Simulation summary

Pr2Rh2Cu (space group Cmce), (021) surface by DFT (PBEsol) → vacuum work function 2.56 eV
Sc2TeI2 (space group R-3m), (0001) surface by r2SCAN+rVV10 → vacuum work function 3.66 eV
intermetallic Zr2Zn (space group I4/mmm), (110) surface by r2SCAN+rVV10 → vacuum work function 4.22 eV
VNi2P3 (vanadium nickel phosphide) (space group Pnma), (021) surface, spin polarisation off by DFT (r2SCAN) → vacuum work function 5.05 eV
Lu3Cu4Si4 (space group Immm), (121) surface by DFT (r2SCAN) → vacuum work function 4.14 eV
intermetallic PrRhIn4 (space group Pmma), (012) surface by r2SCAN+rVV10 → vacuum work function 4.12 eV
intermetallic La2Cu4Zn5 (space group Fmmm), (011) surface by DFT (r2SCAN) → vacuum work function 3.23 eV
intermetallic Mg3Ir2In2 (space group R-3m), (01-12) surface by DFT (r2SCAN) → vacuum work function 3.66 eV
Nb2GaC MAX phase (space group P63/mmc), (10-10) surface by DFT (r2SCAN) → vacuum work function 4.07 eV
Ca2ScO3 (space group Immm), (010) surface by r2SCAN+rVV10 → vacuum work function 3.15 eV
Sc2AlSi2 (scandium aluminum silicide) (space group P4/mbm), (310) surface by DFT (r2SCAN) → vacuum work function 3.90 eV
HoIrSi3 (holmium iridium silicide) (space group I4mm), (100) surface by DFT (r2SCAN) → vacuum work function 4.35 eV
rhombohedral nickel carbide, (11-23) surface, spin polarisation off by DFT (PBEsol) → vacuum work function 5.17 eV
HfTi2C (hafnium titanium carbide) (space group Cmmm), (130) surface by DFT (r2SCAN) → vacuum work function 4.24 eV
Zr3O2 (zirconium oxide) (space group R-3c), (10-11) surface by DFT (r2SCAN) → vacuum work function 2.91 eV
Fe5Ni (space group Cmmm), (131) surface by DFT (r2SCAN) → vacuum work function 4.79 eV
KLaTiNbO6 (space group F-43m), (110) surface by DFT (r2SCAN) → vacuum work function 3.14 eV
MnZn8 (space group I4/mmm), (301) surface by DFT (r2SCAN) → vacuum work function 4.40 eV
BiReO4 (bismuth rhenium oxide) (space group Cmcm), (100) surface by DFT (r2SCAN) → vacuum work function 3.50 eV
intermetallic Li4CdIn3 (space group P-4m2), (112) surface by r2SCAN+rVV10 → vacuum work function 4.08 eV
Mn3Co4Ge (manganese cobalt germanide) (space group R-3m), (01-18) surface by DFT (r2SCAN) → vacuum work function 4.46 eV
Zr10NiSnSb4 (zirconium nickel tin antimonide) (space group I422), (210) surface, spin polarisation off by DFT (r2SCAN) → vacuum work function 3.79 eV
Hf2CuSi4 (hafnium copper silicide) (space group Cmcm), (061) surface by DFT (r2SCAN) → vacuum work function 4.62 eV
Dy4GaS2 (dysprosium gallium sulfide) (space group Cmcm), (130) surface by DFT (r2SCAN) → vacuum work function 3.18 eV
intermetallic ZrMn4Ga4Al4 (space group I4/mmm), (110) surface by DFT (r2SCAN) → vacuum work function 4.17 eV
intermetallic Pd5Al6 (space group Immm), (123) surface by DFT (r2SCAN) → vacuum work function 4.77 eV
platinum manganese (space group P4/mmm), (102) surface by DFT (r2SCAN) → vacuum work function 4.11 eV
In3Te2Se2 (space group R-3m), (0001) surface by r2SCAN+rVV10 → vacuum work function 5.00 eV
intermetallic BaZn (space group Pm-3m), (110) surface by DFT (r2SCAN) → vacuum work function 2.47 eV
intermetallic TbCd3 (space group P63/mmc), (10-10) surface by DFT (r2SCAN) → vacuum work function 4.04 eV
HfTaAlC (space group P63mc), (10-10) surface by DFT (r2SCAN) → vacuum work function 4.03 eV
TaNbB (tantalum niobium boride) (space group Cmcm), (041) surface by r2SCAN+rVV10 → vacuum work function 4.85 eV